First-principles data

Calculations on monoclinic Cu₉Sc₅Se₁₂ (P2) with HSE06 yield a theoretical band gap of 1.0 eV. Calculations on Li4CdZnS4 (P-42m) with r2SCANh yield a theoretical band gap of 3.5 eV. Calculations on cubic Ba₁₅SrBi₈Al₈O₄₈ (F4̄3m) with r2SCANh yield a theoretical band gap of 1.3 eV. With HSE06, we obtain for orthorhombic (OF₂)(PF₅) (Pmn2₁) a theoretical band gap of 5.8 eV. With HSE06, we obtain for chalcopyrite ZnSiAs2 (I-42d) a theoretical band gap of 1.8 eV. Experimentally, ZnSiAs2 (I-42d) has a band gap of 1.7 eV (chalcopyrite, 300 K, direct). Calculations on trigonal CuNiTe₂ (P3̄m1) with r²SCAN yield a theoretical band gap of 0.0 eV. With HSE06, we obtain for Bi3Mg2Ta3O14 (P1) a theoretical band gap of 4.2 eV. With HSE06, we obtain for rhombohedral CdInTeI (R3m) a theoretical band gap of 1.4 eV. Calculations on cubic V₆GaAs (F4₁32) with r2SCAN+rVV10 yield a theoretical band gap of 0.0 eV. Calculations on WMoTe2S2 (Pmma) with r2SCAN+rVV10 yield a theoretical band gap of 0.7 eV. Calculations on Y5Bi2O6F9 (Cmc21) with HSE06 yield a theoretical band gap of 4.6 eV. Calculations on cubic Ag₃Pb₂Sn₃P₆ (I4̄3m) with HSE06 yield a theoretical band gap of 1.3 eV. With HSEsol, we obtain for monoclinic Sr₃Ca₂YAlSn₅O₁₈ (P2₁/m) a theoretical band gap of 4.4 eV. With r2SCAN+U, we obtain for Mg4NiO5 (R-3m) a theoretical band gap of 4.0 eV. With r2SCAN+U, we obtain for orthorhombic CsCrVO₃F₃ (Pnma) a theoretical band gap of 1.9 eV. With HSE06, we obtain for monoclinic Tl₃Ir₅Te₁₀ (C2/m) a theoretical band gap of 0.0 eV.